DFT results

CdSeTe4Zn4 (R3m, no. 160); OFR2 (remark: doubtful: it includes the strain energy of another functional's geometry); heat of formation -0.50 eV per atom
Ta2V3W (R-3m, no. 166); OFR2; heat of formation -0.16 eV per atom
AsIn3Te4Zn (P1, no. 1); DFT-LDA; heat of formation -0.32 eV per atom
BaIrZn3 (I4mm, no. 107); DFT (PBEsol); heat of formation -0.14 eV per atom
BCu2InSe4 (I-4, no. 82); MS2 (remark: doubtful: it includes the strain energy of another functional's geometry); heat of formation -0.22 eV per atom
CuKS (Pnma, no. 62); r²SCAN+SOC; heat of formation -0.88 eV per atom
CuNiTi (I4mm, no. 107); r2SCAN meta-GGA; heat of formation -0.31 eV per atom
CuLiSc4 (Cmmm, no. 65); DFT-LDA (remark: doubtful: it includes the strain energy of another functional's geometry); heat of formation 0.03 eV per atom
AlAuSSe (P2, no. 3); mBEEF (remark: doubtful: it includes the strain energy of another functional's geometry); heat of formation -0.65 eV per atom
cadmium silicon phosphide chalcopyrite; TPSS; heat of formation -0.20 eV per atom [lab value: formation enthalpy = -108.8 kJ/mol]
CrRu6Ti (P4/mmm, no. 123); PET-OMat-S (machine-learned potential); heat of formation -0.04 eV per atom
CHfN3Zr3 (I4mm, no. 107); vdW-DF (remark: doubtful: it includes the strain energy of another functional's geometry); heat of formation -1.75 eV per atom
Br3ClGe2Y4 (Cm, no. 8); PET-MAD-S 1.6+D3(BJ) (machine-learned potential); heat of formation -1.87 eV per atom
AlMnV (I4mm, no. 107); DFT (PBEsol); heat of formation -0.31 eV per atom
BaY2S3 (P-3m1); r2SCAN meta-GGA; heat of formation -2.33 eV per atom
Mg6HgO7 (Immm); vdW-DF-C09 (remark: doubtful: it includes the strain energy of another functional's geometry); heat of formation -2.69 eV per atom
Cd3HgSTe3 (P3m1); DFT (PBEsol); heat of formation -0.35 eV per atom
CuIr (R-3m, no. 166); r2SCAN meta-GGA; heat of formation 0.09 eV per atom
AgCd2GaO4 (Pmn21, no. 31); MACE-MPA-0 (machine-learned potential); heat of formation -1.24 eV per atom
Ba3Cd2Mg3Pd3Zn (Cm, no. 8); MACE-MPA-0 (machine-learned potential); heat of formation -0.43 eV per atom
Sc4S3O4 (Amm2); HSE06 hybrid DFT (remark: doubtful: it includes the strain energy of another functional's geometry); heat of formation -2.91 eV per atom
HfPd2Zn (P63/mmc, no. 194); r2SCAN meta-GGA; heat of formation -0.66 eV per atom
Y3Pt2CuAl3 (P-62m); HSE06 hybrid DFT (remark: doubtful: it includes the strain energy of another functional's geometry); heat of formation -1.00 eV per atom
TiPdNi2Ge2 (P4mm); DFT (PBEsol); heat of formation -0.51 eV per atom
In2LaNiSi (Imm2, no. 44); WC (remark: doubtful: it includes the strain energy of another functional's geometry); heat of formation -0.36 eV per atom
BeCdSSe (Pmc21, no. 26); PET-OMAD-S (machine-learned potential); heat of formation -0.74 eV per atom
ordered InP0.75Sb0.25 (P3m1, no. 156); rMS-RPBEl; heat of formation -0.13 eV per atom
Au3In4 (R-3m, no. 166); rev-vdW-DF2 (remark: doubtful: it includes the strain energy of another functional's geometry); heat of formation -0.14 eV per atom
TaRhNi2 (I-4m2); r2SCAN meta-GGA; heat of formation -0.40 eV per atom
bismuth chromite (BiCrO3) (R-3c, no. 167); SCAN+rVV10 (remark: not the ground state); heat of formation -1.85 eV per atom
Al5AsP3Sb (R3m, no. 160); r2SCAN meta-GGA; heat of formation -0.57 eV per atom
H4IK5 (Immm, no. 71); PET-MAD-S 1.6+D3(BJ) (machine-learned potential); heat of formation -0.56 eV per atom